[r2SCAN] Sc₄Ga₄Ti₇GeNb₄Sb₄O₄₈ [Cm, #8]: shear modulus G = 101 GPa, tensile modulus = 260 GPa
[r²SCAN+rVV10] Be₃Te₅ [P4₂/nnm, #134]: shear modulus G = 20.6 GPa, tensile modulus = 51.3 GPa
[r²SCAN+rVV10] MoB₂S₄ [P3̄m1, #164]: shear modulus G = 41 GPa, tensile modulus = 100 GPa
[r²SCAN+D4] YB [R3̄m, #166]: shear modulus G = 32 GPa, tensile modulus = 84 GPa
[r2SCAN] Ba₃Zn₂Ge₄ [P6̄2m, #189]: shear modulus G = 36 GPa, tensile modulus = 86 GPa
[r²SCAN+rVV10] monazite-type CaSO₄ [P2₁/c, #14]: shear modulus G = 29 GPa, tensile modulus = 75 GPa [experiment: CaSO4 (anhydrite, Cmcm): shear modulus = 34 GPa, Young's modulus = 87 GPa]
[r2SCAN] GeB₄O₈ [C2, #5]: shear modulus G = 108 GPa, tensile modulus = 254 GPa
[r²SCAN+U] V2Si2O7 [P-1]: shear modulus G = 80 GPa, tensile modulus = 209 GPa
[r2SCAN] ordered Zr₀.₅Ti₀.₅Os [Fm3̄m, #225]: shear modulus G = 118 GPa, tensile modulus = 304 GPa
[r2SCAN] ZnBe₂O₃ [Imm2, #44]: shear modulus G = 109 GPa, tensile modulus = 276 GPa
[r2SCAN] MgHfO₂ [R3m, #160]: shear modulus G = 136 GPa, tensile modulus = 331 GPa
[r²SCAN+rVV10] Hg₃TeSe₂ [Cc, #9]: shear modulus G = 13 GPa, tensile modulus = 35 GPa
[r2SCAN] MnAs₂ [I2₁2₁2₁, #24]: shear modulus G = 15 GPa, tensile modulus = 41 GPa
[r2SCAN] γ-Ca₂SiO₄ [Pnma, #62]: shear modulus G = 53 GPa, tensile modulus = 135 GPa [experiment: Ca2SiO4 (phase not stated): Young's modulus = 140 GPa]
[r2SCAN] Ti₃VSi₄ [Pm, #6]: shear modulus G = 105 GPa, tensile modulus = 259 GPa
[r2SCAN] Na₄ReO₅ [P1̄, #2]: shear modulus G = 47 GPa, tensile modulus = 116 GPa
[r²SCAN+U] FeMoO3 [P-1]: shear modulus G = 49 GPa, tensile modulus = 134 GPa
[r²SCAN+rVV10] ZrSeS2 [P21/m]: shear modulus G = 27 GPa, tensile modulus = 67 GPa
[r²SCAN+rVV10] MgZn2S3 [Imm2]: shear modulus G = 29 GPa, tensile modulus = 76 GPa
[PBEsol] CrRu₃B₈ [P6̄m2, #187]: shear modulus G = 215 GPa, tensile modulus = 524 GPa
[r2SCAN] CaZnGaSi₅As₂ [P3̄m1, #164]: shear modulus G = 56 GPa, tensile modulus = 135 GPa
[r2SCAN] SrCr₂O₄ [Pnma, #62]: shear modulus G = 107 GPa, tensile modulus = 268 GPa
[r2SCAN] CoAs [Pnma]: shear modulus G = 87 GPa, tensile modulus = 220 GPa
[r2SCAN] ordered NiSb₀.₅As₀.₅ [Pmmn, #59]: shear modulus G = 56 GPa, tensile modulus = 148 GPa
[r2SCAN] ThRu2P2 [P3221]: shear modulus G = 69 GPa, tensile modulus = 183 GPa
[PBEsol] SrGe₃Si₄ [R3̄m, #166]: shear modulus G = 50 GPa, tensile modulus = 121 GPa
[r2SCAN] Lu₃Sc₄MgIr₈ [Pm3̄m, #221]: shear modulus G = 80 GPa, tensile modulus = 207 GPa
[r²SCAN+rVV10] SrAs₂ [P2₁/c, #14]: shear modulus G = 22 GPa, tensile modulus = 56 GPa
[r2SCAN] LiErMgWN₄ [Pc, #7]: shear modulus G = 39 GPa, tensile modulus = 103 GPa
[r2SCAN] chalcopyrite BeCN₂: shear modulus G = 308 GPa, tensile modulus = 706 GPa
[r2SCAN] TaNiGa [P6₃/mmc, #194]: shear modulus G = 78 GPa, tensile modulus = 207 GPa
[r²SCAN+U] delafossite CuRhO₂: shear modulus G = 46 GPa, tensile modulus = 127 GPa